DFT results

Crystal  Theory  Remark  κAF(300 K) [W/(m K)]  Thermal diffusivity at 300 K [mm²/s]
amorphous silicon-tellurium-selenium (8 at.% Si, 14 at.% Te and 78 at.% Se)  r2SCAN+rVV10  a learned potential made the glass; this method failed its lab check; its conductivities tend to be low  0.129  0.106
amorphous Si32.3La4.7Al2.4O31.5N29.1  r2SCAN+rVV10  a learned potential made the glass; this method failed its lab check; its conductivities tend to be low  0.953  0.481
amorphous Hf51Ba28Ti21 oxide  r2SCAN+rVV10  a learned potential made the glass; this method failed its lab check; its conductivities tend to be low  0.619  0.285
amorphous Hf60Zr28Ti12 oxide  r2SCAN+rVV10  a learned potential made the glass; this method failed its lab check; its conductivities tend to be low  0.901  0.351